DFT results

crystal	symmetry	case	functional	result
ilmenite-type magnesium metagermanate	-	-	HSE06 with spin-orbit coupling where it matters, over all directions	electron band mass 0.36 mₑ
Hf3GaC2	P63/mmc	dilute Mn solute	DFT (r2SCAN)	Mn solution enthalpy 0.98 eV; enthalpy of solution of Mn at saturation 1.09 eV; relaxation volume of the Mn solute 2.5 Å3